Calculated properties

Formula & Symmetry & Functional & Remark & Highest zone-center phonon [cm-1] \\
\hline
trigonal SrTeWO$_6$ & P3 & GGA-PBEsol & without LO-TO splitting & 857 \\